Compound & Theory & Remark & Adsorption energy relative to the free atom (negative = bound) [eV] \\
\hline
a single W adatom on Ru(0001) with Al in a quarter of its top layer & DFT-PBEsol & the same calculation in r2SCAN+rVV10 missed its lab check on metal adatoms; the added element's arrangement is assumed & -7.673 \\
Co/Rh(100) (single adatom) & RPBE & the same calculation in r2SCAN+rVV10 missed its lab check on metal adatoms & -3.758 \\
a single Cu adatom on bare CoSi2(111), ending in a Si-Co-Si trilayer & r²SCAN+rVV10 & this method missed its lab check on metal adatoms & -4.781 \\
Ir/W(211) (single adatom) & DFT-PBEsol & the same calculation in r2SCAN+rVV10 missed its lab check on metal adatoms & -8.662 \\
single Si adatom on bare Si(100), with buckled dimers (p(2×2)) & rev-vdW-DF2 & not checked against measurements & -3.991 \\
isolated Ru adatom on 2 ML of pseudomorphic Rh on Ir(111) & r²SCAN+rVV10 & this method missed its lab check on metal adatoms; the program warned about an electronic state; functionals disagree on its spin; the slab's magnetism may be an artefact; the added element's arrangement is assumed & -4.831 \\
a single Mo adatom on Hf(0001) & RPBE & the same calculation in r2SCAN+rVV10 missed its lab check on metal adatoms; functionals disagree on its spin; the slab's magnetism may be an artefact & -3.649 \\
isolated Ru adatom on 2 ML of pseudomorphic Zn on Cu(111) & RPBE & the same calculation in r2SCAN+rVV10 missed its lab check on metal adatoms; the adatom is metastable, as it's lower once it enters or rearranges the surface; functionals disagree on its spin; the added element's arrangement is assumed & -3.460 \\
a single Cu adatom on bare α-quartz SiO2(0001), closed by siloxane bridges & HSE06+D3(BJ)//r²SCAN+rVV10 & the same calculation in r2SCAN+rVV10 missed its lab check on metal adatoms & -0.119 \\
single Ni adatom on clean AlN(10$\bar{1}$0) & r²SCAN+rVV10 & this method missed its lab check on metal adatoms; functionals disagree on its spin & -2.839 \\
a single Cr adatom on bare TiN(100) & RPBE & the same calculation in r2SCAN+rVV10 missed its lab check on metal adatoms; the program warned about an electronic state & -0.893 \\
single ruthenium adatom on the (0001) surface of cobalt with quarter-monolayer carbon coverage & r²SCAN+rVV10 & this method missed its lab check on metal adatoms; the adatom is metastable, as it's lower once it enters or rearranges the surface; the added element's arrangement is assumed & -6.705 \\
a single Os adatom on Os(0001) & RPBE & the same calculation in r2SCAN+rVV10 missed its lab check on metal adatoms & -6.115 \\
single Mg atom adsorbed on the bare Ta-terminated θ-TaN(0001) surface & RPBE & the same calculation in r2SCAN+rVV10 missed its lab check on metal adatoms & -1.935 \\
a single Co adatom on Mo(110) with Al in a quarter of its top layer & RPBE & the same calculation in r2SCAN+rVV10 missed its lab check on metal adatoms; functionals disagree on its spin; the added element's arrangement is assumed & -3.780 \\
H/Ag(111) (single adatom) & r²SCAN+rVV10 & not checked against measurements & -2.181 \\